DFT results

r²SCAN predicts that Ga2Zn7Ag2 [No. 12] has a gallium 4p occupation number per atom of 3.2 and a gallium 4p band centre (filled states only, Fermi level at zero) of -3.84 eV.

r²SCAN+rVV10 gives Sr2AuGaP [P21/m] a Sr 4d partial density of states at the Fermi level per eV per Sr atom of 0.33, an Au 5d partial density of states at the Fermi level per eV per Au atom of 0.059, a Ga 4s partial density of states at the Fermi level per eV per Ga atom of 0.11, a Ga 4p partial density of states at the Fermi level per eV per Ga atom of 0.32 and a P 3p partial density of states at the Fermi level per eV per P atom of 0.20.

r²SCAN+rVV10 gives Sc(OH)I2·5H2O [P-1] an electron effective mass at 7° from [1−10] of 6.9 m_e, an electron effective mass at 15° from [11−1] of 17 m_e and an electron effective mass at 15° from [101] of 18 m_e.

r²SCAN predicts that Zn4Sc3Si2 [No. 189] has a modulus of rigidity of 77.9 GPa, an elastic modulus (E) of 186 GPa, a Poisson's coefficient ν of 0.20, a theoretical density of 5.09 g cm⁻³, a K of 102 GPa and a universal anisotropy of 0.21.

r²SCAN predicts that Zr [No. 194] has a density of electronic states at ε_F of 1.46 per eV per atom.

HSE predicts that BaSbTe2F [No. 129] has a calculated energy gap of 0.27 eV.

r²SCAN+rVV10 gives AgKBr6 [No. 2] a principal EFG component V_zz at the K site of -1.68 ×10²¹ V/m², a potassium electric field gradient (EFG) asymmetry parameter of 0.34, a modulus of the potassium nuclear quadrupole coupling e²Qq/h of 2.45 MHz, a max. NQR freq. (K) of 1.25 MHz, a principal EFG component V_zz at the Ag site of -15.2 ×10²¹ V/m² and a silver electric field gradient (EFG) asymmetry parameter of 0.31.

r²SCAN gives SrSn2 [Fd-3m] a ratio of absorption cross-section to particle volume for a small sphere suspended in water at wavelengths of 400 to 700 nm of 27 μm²/μm³ and a ratio of absorption cross-section to particle volume for a small sphere suspended in water at wavelengths of 700 to 1350 nm of 1.7 μm²/μm³.

r²SCAN+U gives PuAgSrCl6 [No. 163] a calculated smallest direct gap of 1.99 eV and a calculated energy gap including spin-orbit interaction of 1.86 eV.

r²SCAN+rVV10 predicts that Ni2BiTe3 [No. 166] has a Re(ε) at 633 nm of -5.5 and an imaginary part of the dielectric function at 633 nm of 17.

r²SCAN+rVV10 predicts that Cs2Li2NpS4 [C2/m] has a modulus of rigidity of 21.0 GPa, an elastic modulus (E) of 52.8 GPa, a Poisson's coefficient ν of 0.26, a theoretical density of 4.62 g cm⁻³, a K of 36.4 GPa and a universal anisotropy of 0.50.

r²SCAN predicts that RhCoNb [No. 63] has a modulus of rigidity of 81.6 GPa, an elastic modulus (E) of 217 GPa, a Poisson's coefficient ν of 0.33, a theoretical density of 10.1 g cm⁻³, a K of 209 GPa and a universal anisotropy of 0.55.

r²SCAN+rVV10 gives Bi2In5 [No. 12] an indium 5s occupation number per atom of 1.4, an indium 5s band centre (filled states only, Fermi level at zero) of -4.61 eV, an indium 5p occupation number per atom of 1.7, a bismuth 6s occupation number per atom of 1.8, a bismuth 6s band centre (filled states only, Fermi level at zero) of -10.62 eV and a bismuth 6p occupation number per atom of 3.0.

r²SCAN gives Hf2IrAl8 [P4/mmm] a formation energy of -0.55 eV/atom.

r²SCAN+rVV10 predicts that SnRb2Cl2F2 [No. 139] has a m* of holes parallel to the (001) plane of 0.34 m_e.

r²SCAN gives PaMgSrN3 [No. 11] a formation energy of -1.39 eV/atom.

r²SCAN+rVV10 predicts that Np2LiK2S6 [No. 12] has a Np-site μ_spin magnitude (incl. SOC) of 2.45 μB.

r²SCAN gives Zn8Sc3Y [No. 156] a bare plasma frequency ω_pl of 3.02 eV, a Fermi velocity v_F (rms) of 2.87 ×10⁵ m/s, a bulk resistivity × electron mean free path of 17.1 ×10⁻¹⁶ Ω m², a ħω_p,min of 2.47 eV, a maximum plasma frequency of 3.25 eV and a product of resistivity and electron mean free path along the most favourable axis of 15.5 ×10⁻¹⁶ Ω m².

r²SCAN predicts that Al7Ag2Sc3 [No. 166] has a Sc 3d partial density of states at the Fermi level per eV per Sc atom of 0.92, an Ag 4d partial density of states at the Fermi level per eV per Ag atom of 0.040 and an Al 3p partial density of states at the Fermi level per eV per Al atom of 0.18.

r²SCAN+rVV10 gives SbClF8 [No. 2] an average QTAIM charge of Sb of 3.40 e, an average QTAIM charge of Cl of 1.51 e and an average QTAIM charge of F of -0.61 e.

r²SCAN predicts that Ti4RhPd [P4/mmm] (remark: metallic, and in good metals electrons carry most of the heat) has an electronic thermal conductivity κ_e at 300 K estimated using the Wiedemann-Franz law of 32 W/(m·K), a bulk modulus divided by modulus of rigidity of 2.29, a longitudinal sound velocity of 5.99 km s⁻¹, a shear sound velocity of 3.15 km s⁻¹, a Debye sound velocity v_D of 3.52 km s⁻¹, a Debye temperature of 420 K and a minimum lattice thermal conductivity κ_min of 1.1 W/(m·K).

r²SCAN predicts that CuPd4BaSb2 [No. 166] has a barium 5p occupation number per atom of 6.0, a barium 5p band centre (filled states only, Fermi level at zero) of -13.63 eV, a palladium 4d occupation number per atom of 9.4, a palladium 4d band centre (filled states only, Fermi level at zero) of -3.07 eV, a copper 3d occupation number per atom of 9.8 and a copper 3d band centre (filled states only, Fermi level at zero) of -2.21 eV.

r²SCAN predicts that 119Sn Mössbauer spectroscopy of Sn3ZnPt4Ca2 [No. 115] has an average Mössbauer isomer shift (IS) referenced to CaSnO3 or SnO2 of 1.61 mm/s.

r²SCAN+U predicts that V2O6As [No. 19] has an electron effective mass m_e* along the a direction of 2.1 m_e and an electron effective mass along b of 16 m_e.